First-principles data

According to r2SCAN, Th3Al2 (P4/mbm) (+3% biaxial strain in the (001) plane, other dimensions held) has a mean nearest-neighbour distance of 3.110 Å, a shortest bond length from Th to its first coordination sphere of 3.183 Å and a longest center-to-vertex distance in the Th coordination polyhedron of 3.742 Å.
At the LDA level, rutile (titanium(IV) oxide) (remark: without LO-TO splitting) shows a highest Γ-point phonon frequency of 816 cm^-1. Measurements on TiO2 (P42/mnm) find a highest zone-centre phonon of 826 cm⁻¹ (rutile, single crystal, B2g mode).